Computed values

Task: estimate the HSE06 result for N on O's site next to Sr on Hf's site in HfZrO4 [Pc] (polar orthorhombic phase, Hf and Zr in alternate (001) planes, charge +2, spin 1/2, on the O site with 2 Hf and 1 Zr at a mean 2.11 Å, about C1 symmetry, nucleus: Hf with 7 O at 2.01 to 2.35 Å and 1 N at 2.65 Å, 2.65 Å from the atom with the most spin) (remark: the isotropic part lacks core polarization).
Answer: isotropic component of the ¹⁷⁷Hf hyperfine tensor 3.21 MHz and ¹⁷⁷Hf anisotropic hyperfine parameter b (A∥ = a + 2b) 0.63 MHz

Task: estimate the r2SCAN on HSE06 geometries result for the Lu-Al pair (Lu<sub>Hf</sub>–Al<sub>Hf</sub>) in monoclinic HfO<sub>2</sub> (charge -1, spin 1/2, about C1 symmetry, nucleus: Hf with 7 O at 2.07 to 2.21 Å, 3.17 Å from the atom with the most spin) (remark: this charge is never the stable one; the isotropic part lacks core polarization).
Answer: isotropic component of the ¹⁷⁷Hf hyperfine tensor -8.83 MHz and ¹⁷⁷Hf anisotropic hyperfine parameter b (A∥ = a + 2b) -0.39 MHz

Q: What does DD-PBE0 on HSE06 geometries give for Si on Hf's site next to Y on Hf's site in HfSiO4 [I41/amd] (charge 0, spin 1/2, about Cs symmetry, nucleus: Hf with 8 O at 2.11 to 2.29 Å, 4.64 Å from the atom with the most spin) (remark: a lower, rearranged state exists; the isotropic part lacks core polarization)?
A: The isotropic component of the ¹⁷⁷Hf hyperfine tensor is -1.24 MHz and the ¹⁷⁷Hf anisotropic hyperfine parameter b (A∥ = a + 2b) is -0.04 MHz.